Calculated properties

amorphous TiO2 with 4.1 OH per nm², reaction O-[C3H9Si]* + MoO2Cl2 → O-MoOCl2(O[C3H9Si])* at a full inhibitor layer of (dimethylamino)trimethylsilane (bound by SiMe3(NMe2) + H* → SiC3H9* + C2H7N; 3.4 per nm²), less one molecule per cell,, 1.46 nm² cell
functional: r²SCAN+rVV10
remark: one patch of a glass that a learned potential made
smaller reactive Si-O separation at the transition state: 2.01 Å
longer reacting Si-O distance at the transition state: 2.04 Å
d(Mo–O) of the reacting pair at the TS: 1.97 Å

amorphous SiO2 with 4.1 OH per nm², reaction O-[C5H15N2Si]* + MoO2Cl2 → O-MoOCl2(O[C5H15N2Si])* at a full inhibitor layer of tris(dimethylamino)(methyl)silane (bound by SiMe(NMe2)3 + H* → SiC5H15N2* + C2H7N; 1.4 per nm²), less one molecule per cell,, 1.45 nm² cell
functional: r²SCAN+rVV10
remark: one patch of a glass that a learned potential made; the slab has a lower form
smaller reactive Si-O separation at the transition state: 1.88 Å
longer reacting Si-O distance at the transition state: 1.96 Å
d(Mo–O) of the reacting pair at the TS: 2.27 Å